Simulation summary

DFT-r2SCAN gives the praseodymium nickel antimonide PrNi2Sb2 (I4/mmm) a reflectance (λ = 450 nm) of 41 %, a reflectance (λ = 550 nm) of 48 %, a reflectance (λ = 633 nm) of 52 % and a reflectance (λ = 650 nm) of 52 %. DFT-r2SCAN gives intermetallic Hf2GaAl6 (C2/m) an unsigned quadrupole coupling constant (QCC) of Ga of 48.3 MHz and a Ga NQR frequency ν_NQR (highest line) of 24.2 MHz. r2SCAN+rVV10 gives the rubidium sodium mercury chloride RbNaHgCl4 (P2_1/m) a formation energy per atom of -1.60 eV/atom. DFT-r2SCAN predicts that Ca5Si2N6 (C2/c) has a me* along b of 0.43 m0, a me* at 4° from the (100) plane normal of 0.56 m0 and an electron mass 4° off the c-axis of 0.60 m0. r2SCAN+rVV10 predicts that In2GeTe (I-42d) has an energy offset between the first and second valence bands of 0.00 eV. DFT-r2SCAN gives intermetallic Nb12Sn3Bi (Pmmm) an average Bader volume of Nb of 17.5 Å³, an average Bader volume of Sn of 22.2 Å³ and an average Bader volume of Bi of 24.3 Å³. DFT-r2SCAN predicts that the lithium neptunium selenide Li8NpSe6 (R-3) has a volume per atom of 19.9 Å³ per atom. DFT-r2SCAN predicts that Ca2MgPd3Ga4 (P-4m2) has a formation energy per atom of -0.64 eV/atom. DFT-r2SCAN gives the gadolinium nickel silicide GdNiSi2 (Cmcm) a Gd 5d PDOS at EF (states/eV/Gd atom) of 0.46, a Gd 4f PDOS at EF (states/eV/Gd atom) of 0.040, a Ni 3d PDOS at EF (states/eV/Ni atom) of 0.32 and a Si 3p PDOS at EF (states/eV/Si atom) of 0.20. r2SCAN+U gives Ce2Ba3O5Cl2 (I4/mmm) a formation energy per atom of -3.25 eV/atom. DFT-HSE06 gives K3Sm2TbSe6 (C2/m) (remark: 4f levels left out) a calculated min. direct gap of 3.14 eV. r2SCAN+rVV10 gives La8AsP3S4 (R-3m) a minimum La–P interatomic distance of 2.97 Å, a minimum La–S interatomic distance of 2.98 Å and a minimum La–As interatomic distance of 3.00 Å.